DFT results

Calculations on Mg2PbHgTe4 in P3m1, #156 with M11 yield a calculated bandgap energy of 5.26 eV.

Calculations on GeSeTe in C2/m, #12 with optB88-vdW yield a calculated bandgap energy of 0.00 eV.

Calculations on RuPtGaGe in F-43m, #216 with MS2 yield an electronic DOS in a window of about ±0.2 eV centered on the Fermi energy of 0.979 states/eV per atom and a ⟨vF⟩ of 3.089 10⁵ m/s.

With r²SCAN, we obtain for ZnScAlSe3Te in P1, #1 (on the lattice of ZnGaAlSe3Te) (remark: without LO-TO splitting) a top zone-centre optical mode of 364 1/cm.

Calculations on CaInAlTe4 in P4/nbm, #125 with r2SCANh+SOC yield a V/N of 33.7 Å³/atom.

Calculations on LaGa6Pd in P4/mmm with HSE06 yield a V/N of 19.1 Å³/atom.

Calculations on Sb4AlNAs4 in I-4, #82 (+1% uniaxial strain along [110], other dimensions held) with PBEsol (remark: without LO-TO splitting) yield a top zone-centre optical mode of 382 1/cm.

Calculations on Ag10SiGe in Imm2, #44 with AM05 yield a V/N of 16.6 Å³/atom.

Calculations on NaAlAsH in P63mc, #186 (-2% uniaxial strain along [11-20]) with r²SCAN (remark: without LO-TO splitting) yield a top zone-centre optical mode of 1674 1/cm.

With LDA, we obtain for Mg3Zn3SSe2Te3 in Pm, #6 an E_f of -0.74 eV per atom.

Calculations on Cs2ThAu2Te4 in C2/m, #12 with r²SCAN yield a V/N of 39.2 Å³/atom.

With r2SCAN+SOC, we obtain for Mg4RhPd2Au in R-3m, #166 (-2% uniaxial strain along [0001]) an electronic DOS in a window of about ±0.2 eV centered on the Fermi energy of 0.401 states/eV per atom, an elastic strain energy of 3.586 meV/atom and a tension-positive uniaxial stress of -3.706 GPa.

Calculations on NaYIn2I6 in R3, #146 with PBEsol yield a Debye temperature from elastic constants of 87.10 K.

Calculations on Rh3IrAl4 in P4/mmm, #123 with PBEsol yield a lowest ω_opt(Γ) (< 0 if imaginary) of 85.38 1/cm, a 300 K lattice-scattering resistivity in the basal plane of 4.909 uOhm cm, a phonon-limited resistivity along the c axis at 300 K of 5.344 uOhm cm, an electron-phonon coupling constant λ of 0.134 and an electron mean free path at 300 K of 58.31 nm.

Calculations on AsGa2Al2N5 in R3m, #160 with r²SCAN yield an E_f of -0.59 eV per atom.

With rVV10, we obtain for CaRu2GeAs in I4mm, #107 (+0.5% biaxial strain in the (100) plane) a V/N of 19.0 Å³/atom.

With HISS+SOC, we obtain for RbKP2F8 in C2, #5 (on the lattice of RbKAs2F8) a calculated bandgap energy of 6.95 eV.

With PBEsol, we obtain for Ni3Ga2Zn in P-3m1, #164 an intrinsic resistivity at 300 K of 9.8 uOhm cm.

With SG4, we obtain for FrScTe2 in P63/mmc, #194 a Debye temperature from elastic constants of 172.8 K.

With HSE06, we obtain for ScAlN2 in P4/mmm, #123 (+3.6% biaxial strain in the (001) plane) a calculated bandgap energy of 1.89 eV.

Calculations on ZrRhAl2 in Cmcm with PBEsol yield a Debye temperature from elastic constants of 405.5 K.

With r²SCAN, we obtain for Pb2Ti3O8 in C2/m, #12 (+0.5% biaxial strain in the (010) plane) a calculated lowest direct band-gap energy E_dir of 2.178 eV.

With r2SCAN+SOC, we obtain for ScTi2N3 in P-3m1, #164 a V/N of 10.0 Å³/atom.

With r2SCAN+D3(BJ), we obtain for Ga2TeS in P-3m1, #164 (+4.5% shear strain between [1-100] and [0001]) an elastic strain energy of 1.580 meV/atom and a τ of 0.355 GPa.

Calculations on Al2GeS in I-42d (-1.5% biaxial strain in the (110) plane, other dimensions held) with HSE06 yield a calculated lowest direct band-gap energy E_dir of 2.044 eV, an elastic strain energy of 5.342 meV/atom and an average of the two in-plane principal stresses (tension taken as positive) of -2.677 GPa.

With LDA, we obtain for Ni2Zn2Ge in P-3m1, #164 a calculated bandgap energy of 0.00 eV.

With r²SCAN, we obtain for V3ZnC2 in P63/mmc, #194 an intrinsic resistivity at 300 K of 37.9 uOhm cm.

Calculations on CaScNi2Al4 in Amm2 with PBEsol yield an E_f of -0.55 eV per atom.

Calculations on Sc3Co2Ga in P4/mmm, #123 with PBEsol yield a lowest ω_opt(Γ) (< 0 if imaginary) of 98.21 1/cm.

Calculations on KRhF6 in R-3, #148 (at 10 GPa) with PBEsol yield a net magnetic moment μ of 0.25 μ_B/atom.

With PBEsol, we obtain for Al3RhGa2 in Immm, #71 a V/N of 15.8 Å³/atom.

Calculations on HfTiN2O in I4mm, #107 (+1.6% biaxial strain in the (110) plane) with r²SCAN yield a lattice constant a of 3.899 angstrom, a cell length c of 10.57 angstrom, a theoretical density of 5.591 g/cm3, a mean nearest-neighbour distance of 1.943 angstrom, a shortest O nearest-neighbour distance of 1.798 angstrom and a maximum first-shell bond length around oxygen of 1.989 angstrom.